Simulation summary

When an Al atom (bonded to 2 C and Cl, and to 3 O of the surface) of intact adsorbed AlMe2Cl on bare, unpassivated (0001) surface of the α polymorph of Al2O3 (at a coverage of 0.73/nm²) is calculated with r²SCAN ΔSCF on r²SCAN+rVV10 geometries (remark: its lab check passed, but had no case like this; its calibration, in a metal, may not carry over), the binding energy E_b of the aluminum 2p3/2 level with respect to the vacuum level of the surface without adsorbates (calibrated to one measured line) is 80.08 eV. We ran PBEsol ΔSCF on r²SCAN+rVV10 geometries on a surface Al atom (bonded to 3 N, and to N of the adsorbate; 0.1 Å above the adsorbate-free surface's top heavy atom) beside the adsorbed product of the step SiMe3(NMe2) → SiMe3* + NMe2* on bare AlN(10-10) (coverage 1.08 per nm²) (remark: its lab check passed, but had no case like this; its calibration, in a metal, may not carry over; the product may have lower forms) and found that its binding energy E_b of the aluminum 2p3/2 level with respect to the vacuum level of the surface without adsorbates (calibrated to one measured line) is 77.79 eV.